First-principles data

- wurtzite AlN, molybdenum-for-aluminum substitution (Mo_Al), charge 0, spin 1/2, about Cs symmetry, nucleus: N with 3 Al at 1.87 to 1.89 Å and 1 Mo at 1.98 Å, 1.98 Å from the atom with the most spin, mean of 2 alike: DD-PBE0 on HSE06 geometries (remark: the ground state is unsure; the sign means little, as η is near 1) quadrupole coupling eQVzz/h of ¹⁴N -0.46 MHz
- cubic BN, complex of a magnesium-for-boron substitution and a carbon-for-boron substitution (Mg_B–C_B), charge -1, spin 1/2, about C1 symmetry, nucleus: N with 3 B at 1.49 to 1.50 Å, 2.09 Å from the atom with the most spin: r2SCAN on HSE06 geometries (remark: this charge is never the stable one) quadrupole coupling eQVzz/h of ¹⁴N -1.65 MHz, net spin on the atom (in its Voronoi cell) 0.168 electrons